Ba$_{2}$CaZn$_{3}$Ge$_{4}$ in P$\bar{4}$m2, No. 115 / r²SCAN / principal EFG component V$_{zz}$ at the Ba site: 5.82 ×10²¹ V/m² / asymmetry parameter of the electric field gradient at Ba: 0.66 / Ba quadrupolar coupling constant C$_{Q}$ (absolute value): 33.2 MHz / highest nuclear quadrupole resonance frequency of barium: 17.8 MHz / principal EFG component V$_{zz}$ at the Ca site: -1.25 ×10²¹ V/m² / asymmetry parameter of the electric field gradient at Ca: 0.00
Ba$_{3}$Zn$_{8}$In$_{3}$ in Immm, No. 71 / r²SCAN / reflectance at 450 nm: 65 % / reflectance at 550 nm: 67 % / reflectance at 633 nm: 68 % / reflectance at 650 nm: 68 %
Zr$_{7}$P$_{4}$ in C2/m, No. 12 / r²SCAN / partial DOS of Zr 4d states at E$_{F}$ per eV and Zr atom: 0.73 / partial DOS of P 3p states at E$_{F}$ per eV and P atom: 0.070
PbCdOCl$_{2}$ in P2$_{1}$/c, No. 14 / r²SCAN / bulk modulus B: 31 GPa
rock-salt LaSe / r²SCAN+rVV10 / wavelength at the reflectance minimum: 400 nm / reflectivity at the dip: 7 %
Dy2Ni3Si5 in Ibam / r²SCAN / partial DOS of Dy 5d states at E$_{F}$ per eV and Dy atom: 0.28 / partial DOS of Ni 3d states at E$_{F}$ per eV and Ni atom: 0.25 / partial DOS of Si 3p states at E$_{F}$ per eV and Si atom: 0.16
AgMnF₄ in I4₁md / r²SCAN+U / formation energy from the elements: -2.24 eV per atom
V$_{2}$Ru$_{2}$Ga in Cmcm, No. 63 / r²SCAN / atomic volume: 13.4 Å³/atom
BiSbTe$_{3}$ in R3m, No. 160 / r²SCAN+rVV10 / average Bader volume per Bi atom: 27.1 Å^3 / average Bader volume per Sb atom: 25.9 Å^3 / average Bader volume per Te atom: 38.9 Å^3
Cr$_{2}$MnFeN in P4/mmm, No. 123 / r²SCAN / partial DOS of Cr 3d states at E$_{F}$ per eV and Cr atom: 0.67 / partial DOS of Mn 3d states at E$_{F}$ per eV and Mn atom: 0.18 / partial DOS of Fe 3d states at E$_{F}$ per eV and Fe atom: 0.59 / partial DOS of N 2p states at E$_{F}$ per eV and N atom: 0.075
PtZnSi in Pnma, No. 62 / r²SCAN / ρλ along the worst axis: 22.8 ×10⁻¹⁶ Ω m²
YAgCuTe$_{3}$ in P2$_{1}$/m, No. 11 / r²SCAN+rVV10 / ρλ along the worst axis: 81.3 ×10⁻¹⁶ Ω m²
Ti4RhAu in P4/mmm / r²SCAN / second-order elastic constant C$_{11}$: 267 GPa / second-order elastic constant C$_{12}$: 91.1 GPa / second-order elastic constant C$_{13}$: 130 GPa / second-order elastic constant C$_{33}$: 186 GPa / second-order elastic constant C$_{44}$: 93.8 GPa / second-order elastic constant C$_{66}$: 60.8 GPa
NdPdSn in Pnma / r²SCAN / real part of the relative permittivity at 633 nm: 2.2 / Im(ε) at 633 nm: 13
Ti10CuSb5 in I422 / r²SCAN / hyperbolic bandwidth: 0.00 eV / ⟨ε$_{2}$^inter⟩ (800–2500 nm): 38
VS$_{2}$ in I$\bar{4}$m2, No. 119 / HSE06 / calculated band gap: 0.31 eV
Ta$_{6}$Fe$_{5}$Co in Immm, No. 71 / r²SCAN / shortest Ta–Fe distance: 2.64 angstrom / shortest Ta–Co distance: 2.66 angstrom
K2NpSnS4 in P2/m / r²SCAN+rVV10 / average Bader volume per K atom: 21.1 Å^3 / average Bader volume per Np atom: 19.7 Å^3 / average Bader volume per Sn atom: 22.6 Å^3 / average Bader volume per S atom: 32.0 Å^3
Zr2Cu2Ga in Immm / r²SCAN / plasma frequency: 4.18 eV / square root of the mean-square Fermi velocity: 3.94 ×10⁵ m/s / ρ$_{0λ}$ product: 12.2 ×10⁻¹⁶ Ω m² / min. plasma freq.: 3.62 eV / ħω_p (max): 4.66 eV / ρ$_{0λ}$ along the best axis: 10.0 ×10⁻¹⁶ Ω m²
Sc$_{2}$BiS in R$\bar{3}$m, No. 166 / r²SCAN / second-order elastic constant C$_{11}$: 133 GPa / second-order elastic constant C$_{12}$: 39.7 GPa / second-order elastic constant C$_{13}$: 60.7 GPa / second-order elastic constant C$_{33}$: 139 GPa / second-order elastic constant C$_{44}$: 63.5 GPa / second-order elastic constant C$_{14}$: 15.8 GPa
Al$_{2}$AsSe$_{4}$ in P4/nnc, No. 126 / r²SCAN+rVV10 / average Bader charge of Al: 2.22 e / average Bader charge of As: 0.50 e / average Bader charge of Se: -1.24 e
Rb3CdH5 in I4/mcm / r²SCAN / m$_{e}$* in the ab plane: 0.88 mₑ / electron effective mass along the c axis: 0.50 mₑ
Y$_{4}$PdSeS$_{2}$ in P2/m, No. 10 / r²SCAN / bare Drude plasma energy: 3.09 eV / minimum unscreened plasma energy over polarizations: 2.78 eV / energy of the lowest-lying plasmon: 12.71 eV / plasmonic figure of merit −ε′/ε″ at 633 nm: 0.01 / opaque-surface solar absorptance α$_{sol}$: 51 % / visible light transmittance of a 10 nm film: 47 %
CsScV2S7 in C2 / HSE06 / calculated minimum vertical gap between the valence and conduction bands: 2.29 eV / calculated energy gap including spin-orbit interaction: 2.15 eV
Ag$_{2}$Cr$_{2}$O$_{7}$ in C2/m, No. 12 / r²SCAN shifted to the HSE06 gap / real part of the refractive index for E ∥ a at 589 nm: 2.84 / refractive index at 589 nm for light polarized along b: 3.78 / refractive index at 589 nm normal to the ab plane: 3.85
LaMnAlGe$_{2}$ in I$\bar{4}$m2, No. 119 / r²SCAN / ρλ along the worst axis: 179 ×10⁻¹⁶ Ω m²
Y6P2TeSe3 in C2/m / r²SCAN / N(E$_{F}$): 0.28 per eV per atom
SrLaSn$_{2}$ in Pmc2$_{1}$, No. 26 / r²SCAN / 5p-projected electron count per Sn site in the occupied bands: 3.1 / Sn 5p-band center vs. E$_{F}$ (occupied states): -2.13 eV
Ga$_{2}$GeSe$_{6}$ in C2/c, No. 15 / r²SCAN+rVV10 / Ge quadrupolar coupling constant C$_{Q}$ (absolute value): 31.0 MHz / highest nuclear quadrupole resonance frequency of germanium: 5.07 MHz
Cs$_{3}$(B$_{12}$H$_{12}$)Br in R$\bar{3}$m, No. 166 / r²SCAN / 5p-projected electron count per Cs site in the occupied bands: 6.0 / Cs 5p-band center vs. VBM (occupied states): -6.57 eV / 2p-projected electron count per B site in the occupied bands: 2.4 / 1s-projected electron count per H site in the occupied bands: 1.0 / H 1s-band center vs. VBM (occupied states): -2.95 eV / 4p-projected electron count per Br site in the occupied bands: 5.8
PbMgS2 in R-3m / r²SCAN shifted to the HSE06 gap+SOC / ordinary index n$_{o}$ at 589 nm (E ⊥ c): 3.27 / n$_{c}$(589 nm): 3.62
BaTeSe2 in C222 / r²SCAN+rVV10 / formation energy from the elements: -1.13 eV per atom